Calculated properties

crystal & space group & case & experimental value & theory & remark & specific surface energy [J/m2] \\
\hline
Ga5P3As2 & Imm2 & (100)-oriented surface, 7.8 Å film & - & DFT-r2SCAN & - & 0.82 \\
SrPdZnGa2 & I-4m2 & (100) surface, 8.7 Å film & - & HISS & doubtful: it includes the strain energy of another functional's geometry & 0.92 \\
WRu2Ga & P4/mmm & (110) surface, 4.2 Å film & - & r2SCAN+SOC & - & 2.32 \\
Ti2TaRu3 & Cmmm & (010)-oriented surface, 19.5 Å film & - & GAM & doubtful: it includes the strain energy of another functional's geometry & 2.78 \\
Hf4AuGeN2 & P-6m2 & (11-20)-oriented surface, 4.8 Å film & - & DFT-PBEsol & - & 1.98 \\
Y2PdGe & P21/m & (010)-oriented surface, 12.8 Å film & - & DFT-r2SCAN & - & 1.34 \\
W5RuIr4 & P4/mmm & (101)-oriented surface, 10.9 Å film & - & SG4 & doubtful: it includes the strain energy of another functional's geometry & 3.76 \\
TiGeN2O & Cc & (010)-oriented surface, 6.0 Å film & - & MACE-MPA-0+D3(BJ) (machine-learned potential) & - & 1.38 \\
V & Pm-3n & (001)-oriented surface, 8.9 Å film & V (bcc, Im-3m): mean surface energy 2.5 J/m² & DFT (LDA) & doubtful: it includes the strain energy of another functional's geometry & 2.94 \\
NiAgAl3 & R3m & (11-20)-oriented surface, 7.1 Å film & - & MACE-MPA-0 (machine-learned potential) & - & 1.05 \\
Ru3RhAl4 & I4/mmm & (100) surface, 6.3 Å film & - & DFT-HSE06 & doubtful: it includes the strain energy of another functional's geometry & 2.45 \\
FeCoSi & P-62m & (10-10)-oriented surface, 5.1 Å film & - & PET-OMat-S (machine-learned potential) & - & 2.36 \\
Ni5Al3 & Pbam & (100)-oriented surface, 7.4 Å film & - & MEAM (force field) & - & 1.92 \\
Ag3Cu2Al3 & P3m1 & (11-20) surface, 7.1 Å film & - & EAM (force field) & - & 1.19 \\
full-Heusler Rh2NiSn & - & (110)-oriented surface, 6.5 Å film & - & HSE12 & doubtful: it includes the strain energy of another functional's geometry & 0.89 \\
Ga5PAs4 & Imm2 & (100)-oriented surface, 7.9 Å film & - & DFT-r2SCAN & - & 0.75 \\
Sc2Te & C2/m & (100)-oriented surface, 15.0 Å film & - & DFT-PBEsol & - & 0.63 \\
NbAs2 & C2/m & (100) surface, 4.1 Å film & - & PET-OMat-S (machine-learned potential) & - & 0.90 \\
ThAu2Si2 & I4/mmm & (100)-oriented surface, 4.3 Å film & - & DFT-HSE06 & doubtful: it includes the strain energy of another functional's geometry & 1.20 \\
Hf4Zr2CN5 & C2/m & (010)-oriented surface, 9.6 Å film & - & SOGGA & doubtful: it includes the strain energy of another functional's geometry & 3.18 \\
Ca2SnTe3 & P-3m1 & (11-20)-oriented surface, 13.4 Å film & - & MS1 & doubtful: it includes the strain energy of another functional's geometry & 0.47 \\
YSc5S6 & C2/m & (010) surface, 16.5 Å film & - & DFT-PBEsol & - & 1.12 \\
KFeCl4 & P21/c & (001)-oriented surface, 9.7 Å film & - & DFT-PBEsol & - & 0.05 \\
BaSrGe3 & Cmcm & (100)-oriented surface, 9.7 Å film & - & optB88-vdW & doubtful: it includes the strain energy of another functional's geometry & 1.03 \\
Sc4TiO4Se4 & C2/m & (100)-oriented surface, 6.6 Å film & - & DFT-PBEsol & - & 0.90 \\
NiCu2Zn3 & P4/mmm & (101)-oriented surface, 10.4 Å film & - & DFT-PBEsol & - & 1.64 \\
Fe3Al5 & P4/mmm & (110)-oriented surface, 4.1 Å film & - & DFT-r2SCAN & - & 1.51 \\
Hf5AlPb2 & I4/mcm & (101)-oriented surface, 7.4 Å film & - & HSE03 & doubtful: it includes the strain energy of another functional's geometry & 1.61 \\
Nb2RhAl3 & P63/mmc & (10-10) surface, 13.5 Å film & - & DFT-HSE06 & doubtful: it includes the strain energy of another functional's geometry & 1.97 \\
Hf5Fe4Pd & P4/mmm & (101)-oriented surface, 12.1 Å film & - & DFT-HSE06 & doubtful: it includes the strain energy of another functional's geometry & 2.82 \\
Mg5In6Al & Immm & (001)-oriented surface, 20.4 Å film & - & DFT-HSE06 & doubtful: it includes the strain energy of another functional's geometry & 0.61 \\
Ce4N2Se3 & C2/c & (110)-oriented surface, 7.8 Å film & - & SevenNet-0 (machine-learned potential) & - & 0.75 \\